First-principles data

Calculations on the (112) surface of Zr2Ni2Cu (space group Immm) with RPBE yield an E_ads(H) from RPBE of -0.70 eV, a ΔE_ads(CO) at the RPBE level of -1.601 eV and a DFT-RPBE adsorption energy of atomic hydrogen minus that of CO of 0.90 eV.

With RPBE, we obtain for the (001) surface plane of monoclinic PTe3Y3 (space group P2_1/m) an E_ads(H) from RPBE of 0.61 eV, a ΔE_ads(OH) at the RPBE level of 0.05 eV and a DFT-RPBE adsorption energy of atomic hydrogen minus that of OH of 0.56 eV.

Calculations on cubic BaPdSi (space group P2_13) with RPBE yield an E_ads(H) from RPBE of -0.38 eV.

Calculations on the (010) surface plane of monoclinic AgCuSiTe4Zn (space group Pc) with RPBE yield an E_ads(H) from RPBE of 1.15 eV.

Calculations on the (112) surface plane of orthorhombic Ni2Pr2Sn (space group Immm) with RPBE yield an E_ads(H) from RPBE of -0.50 eV, a ΔE_ads(NH2) at the RPBE level of -0.63 eV and a DFT-RPBE adsorption energy of atomic hydrogen minus that of NH2 of 0.13 eV.

With RPBE, we obtain for the (311) surface plane of cubic Fe2GaTi (space group Fm-3m) an E_ads(H) from RPBE of -0.63 eV, a ΔE_ads(CH3) at the RPBE level of 0.57 eV and a DFT-RPBE adsorption energy of atomic hydrogen minus that of CH3 of -1.20 eV.

Calculations on the (010) surface plane of orthorhombic MgN5Ti4 (space group Immm) with RPBE yield an E_ads(H) from RPBE of 0.31 eV.

Calculations on the (112) surface plane of tetragonal ordered Mg0.5Zn0.5Se (space group P-4m2) with RPBE (remark: relaxed again to a volume 8% larger than its try's) yield an E_ads(H) from RPBE of 1.70 eV.